Calculated properties

compound	case	method	remark	result
CH3Cl(ads) → CH3(ads) + Cl(ads) on the Rh(111) surface	-	rev-vdW-DF2	this method missed its lab check	forward barrier Ea,fwd, referenced to the adsorbed reactant 0.80 eV; saddle-point energy with respect to the gaseous reactant 0.20 eV
reaction Ru(chd)(CO)3* → Ru(chd)(CO)2* + CO* on Ru(0001) precovered with 7.5 NH per nm²	1.59 nm² cell, chd: 1,3-cyclohexadiene	optB88-vdW//rev-vdW-DF2	the same calculation in rev-vdW-DF2 missed its lab check on clean surfaces' barriers; the top lies below the separated reactants or products	forward barrier Ea,fwd, referenced to the adsorbed reactant -0.02 eV; saddle-point energy with respect to the gaseous reactant -2.70 eV; ETS(covered) − ETS(clean), both relative to the gas phase 0.64 eV
dissociation step *MoO(OH)Br2 → *MoOBr2 + *OH on the (111) facet of Mo	-	optB88-vdW//rev-vdW-DF2	the same calculation in rev-vdW-DF2 missed its lab check	forward barrier Ea,fwd, referenced to the adsorbed reactant 0.25 eV
O atom transfer from adsorbed MoOI4 to the Si-terminated (112) surface of tetragonal MoSi2, leaving MoI4*	-	RPBE//rev-vdW-DF2	the surface itself rearranges; an earlier saddle may be higher	forward barrier Ea,fwd, referenced to the adsorbed reactant 0.58 eV
reaction cyclo[CH2CH2CH2CH2CH]* → cyclo[CH2CH2CH2CHCH]* + H* on Ni/Si-terminated NiSi(010) (axes b < a < c)	-	r2SCAN+rVV10//rev-vdW-DF2	the same calculation in rev-vdW-DF2 missed its lab check	forward barrier Ea,fwd, referenced to the adsorbed reactant 1.07 eV
the reaction Si(CH3)(N(C(CH3)(NCH3))(CH3))* → SiN(C(CH3)(NCH3))(CH3)* + CH3* on Ir(111)	-	rev-vdW-DF2	this method missed its lab check	forward barrier Ea,fwd, referenced to the adsorbed reactant 1.59 eV
AlCl4(a) → AlCl3(a) + Cl(a) on the Al-terminated (100) face of RuAl	-	optB88-vdW//rev-vdW-DF2	the same calculation in rev-vdW-DF2 missed its lab check	forward barrier Ea,fwd, referenced to the adsorbed reactant 0.20 eV